Simulation summary

## NF3 adsorbate on a clean GaN(10-10) substrate, molecularly adsorbed at 1.01 per nm²
RPBE-D3//r²SCAN+rVV10 results
remark: not checked against measurements; at best metastable, as a reacted form is lower in r2SCAN+rVV10
adsorption energy (negative if bound): -0.15 eV

## N2H4 adsorbed on germanium (100)-(2×1) with one OH and one H on every dimer, the OH groups lined up on the same side of the row, molecularly adsorbed at 0.78 per nm²
r²SCAN+rVV10 results
remark: not checked against measurements
adsorption energy (negative if bound): -0.85 eV

## F* on Al-terminated Al3Ti(110) with C preadsorbed at a coverage of 10.7 nm⁻², cell cross-section 1.4 nm^2
optB88-vdW//rev-vdW-DF2 results
remark: the same calculation in rev-vdW-DF2 missed its lab check on clean surfaces; the surface itself rearranges; the layer rearranges into a lower form than its reference; the layer has a lower arrangement that the search missed; may include a further rebuilding of the surface
adsorption energy (negative if bound): -6.41 eV

## H2 adsorbed on a silicon-terminated NiSi2(111) slab precovered with 7.8 chlorine atoms per nm², cell cross-section 1.15 nm^2
rev-vdW-DF2 results
remark: this method missed its lab check on clean surfaces
adsorption energy (negative if bound): -0.04 eV
change in adsorption energy from the clean surface (positive if weaker): 0.01 eV

## trisilylamine adsorbed on α-cristobalite SiO2(101) with 4.9 Si-CH3 per nm², coverage 0.61 per nm², intact
RPBE-D3//r²SCAN+rVV10 results
remark: not checked against measurements
adsorption energy (negative if bound): -0.38 eV

## HNMe2 adsorbed on 4H-SiC(000-1), with one H on each top C atom, molecularly adsorbed at 1.02 per nm²
rev-vdW-DF2//r²SCAN+rVV10 results
remark: not checked against measurements
adsorption energy (negative if bound): -0.29 eV

## MeOH adsorbed on bare rutile GeO2(110), molecularly adsorbed at 0.93 per nm²
HSE06-D3//r²SCAN+rVV10 results
remark: depends on the slab's thickness
adsorption energy (negative if bound): -1.64 eV

## TiCl4 on the bare silver (111) surface, molecularly adsorbed at 0.87 per nm²
rev-vdW-DF2 results
remark: the same calculation in r2SCAN+rVV10 missed its lab check
adsorption energy (negative if bound): -0.55 eV